Computed values

formula & symmetry & system & functional & DOS within ~0.4 eV of EF [states/eV per atom] & spin polarisation in the vicinity of the Fermi level [%] & net spin magnetic moment per cell [μB] & max. atomic spin moment ms [μB] \\
\hline
VNb2TaO8 (vanadium niobium tantalum oxide) & Cmm2, no. 35 & neutral v_O defect (site 4 of 4), 24-atom supercell & WC & 0.477 & 24.70 & 5.905 & 2.502 \\